Calculated properties

We ran GGA-PBEsol on a neutral Sr vacancy (V_Sr) (10-fold site) in tetragonal Al1 H1 O4 Sr3 (I4/mcm, No. 140) (supercell size: 36 atoms, reference: pure elements) and found that its energy of formation is 8.05 eV.

When Mg substituting for Pt in PtS (P42/mmc) (12.5% Mg) is calculated with GFN1-xTB (tight binding) (remark: doubtful: it relaxed to a cell whose proportions differ from the given one's by over 8%), the calculated ε(lowest unoccupied) − ε(highest occupied) is 0.070 eV.

When tetragonal Ag1 La1 Pd1 Sn2 (P4/nmm, No. 129) is calculated with GGA-PBEsol, the V/N is 22.9 Å³/atom.

When TiNb2Mn3 (P4/mmm) is calculated with mBEEF (remark: doubtful: it includes the strain energy of another functional's geometry), the formation energy is -0.11 eV/atom.

We ran GGA-PBEsol on In substituting for Fe in rhombohedral BiFeO3 (R3c) (1 in 8) and found that its net spin magnetisation per cell is 5 Bohr magnetons and its maximum local spin moment is 3.622 Bohr magnetons.

When tetragonal In1 Ni2 U2 (P4/mbm, No. 127) is calculated with LDA (remark: doubtful: the average over energy may be far from the value at the Fermi level itself, and can even change the other way), the spin polarisation near the Fermi level is 48.27 %.

When a neutral Pd vacancy (V_Pd) in trigonal Mn1 O6 Pd2 (P-31m, No. 162) (27-atom host supercell) is calculated with HSE06, the calculated maximum gap around the Fermi energy is 0.467 eV, the calculated ε(lowest unoccupied) − ε(highest occupied) is 0.000 eV, the net spin magnetisation per cell is 5 Bohr magnetons and the maximum local spin moment is 2.784 Bohr magnetons.

When Mg5ZnO6 (R32) is calculated with r2SCAN-L, the calculated maximum gap around the Fermi energy is 3.070 eV and the calculated ε(lowest unoccupied) − ε(highest occupied) is 3.070 eV.

We ran r²SCAN on Pd4Bi4TeSe3 (R3) and found that its formation energy is -0.38 eV/atom.

We ran r²SCAN on the (001) surface of MgRh4Ge6 (I-42m) (4.5 Å film) and found that its E_surf is 1.36 J/m2.

When the (100) surface of tetragonal lanthanum cobalt oxyphosphide (P4/nmm, No. 129) (9.7 Å thick film) is calculated with vdW-DF-C09 (remark: doubtful: it includes the strain energy of another functional's geometry), the E_surf is 1.41 J/m2.

When a neutral F interstitial (F_i) in Ti2CF2 MXene (supercell size: 35 atoms, reference: pure elements) is calculated with SG4 (remark: doubtful: it includes the strain energy of another functional's geometry), the energy of formation is -1.88 eV.

We ran LDA on a neutral Ag vacancy (V_Ag) (site 2 of 4) in monoclinic Ag8 Al3 (C2/m, No. 12) (33-atom host supercell) and found that its electronic density of states near the Fermi level (within about 0.4 eV) is 0.279 states/eV per atom.

We ran SevenNet-l3i5 (machine-learned potential) on orthorhombic Se2 Te1 Zn3 (I212121, No. 24) and found that its formation energy is -0.46 eV/atom.

When Ag substituting for Os in Os2B3 (P63/mmc) (1 in 16) is calculated with BEEF-vdW, the electronic density of states near the Fermi level (within about 0.4 eV) is 0.203 states/eV per atom.

When the (110) surface of Y2RhPd (Fm-3m) (9.7 Å film) is calculated with GGA-PBEsol, the electronic density of states near the Fermi level (within about 0.2 eV) is 0.559 states/eV per atom.

When a 2D slab of rhombohedral Hg1 Se2 Sn1 (R3m, No. 160) (2L) is calculated with r2SCAN+D3(BJ) (remark: doubtful), the valence band maximum below the vacuum level is 4.24 eV.

We ran HSE06 on orthorhombic Au2 Ge1 Sb1 (Pmmn, No. 59) and found that its electronic density of states near the Fermi level (within about 0.2 eV) is 0.346 states/eV per atom.

We ran GGA-PBEsol on orthorhombic Sc1 Te2 (Immm, No. 71) and found that its Debye temperature Θ_D from the average sound velocity is 255.3 K.

We ran LDA on the (100) surface of orthorhombic Ga1 In4 N5 (Imm2, No. 44) (6.9 Å thick film) and found that its E_vac − E_CBM is 4.88 eV.

When an In-on-Zn substitution (In_Zn) in orthorhombic Au1 Cu2 Zn1 (Pmm2, No. 25) (1/8 substitution) is calculated with vdW-DF2, the electronic density of states near the Fermi level (within about 0.4 eV) is 0.286 states/eV per atom.

When a neutral Ti vacancy (V_Ti) in cubic Al2 N1 Ti6 (Fm-3m, No. 225) (supercell size: 36 atoms, reference: pure elements) is calculated with MACE-MPA-0 (machine-learned potential), the energy of formation is 2.55 eV.

When Sn substituting for As (next to 2 Bi and 4 Sb) in BiSbAs2 (Pm) (1 in 16) is calculated with PET-OMAD-S (machine-learned potential), the energy of substitution is 0.10 eV.

We ran r2SCAN+rVV10 on a neutral Sc vacancy (V_Sc) in tetragonal Mg7 Sc1 (I4/mmm, No. 139) (supercell of 72 atoms, under magnesium-rich conditions) and found that its energy of formation is 1.29 eV.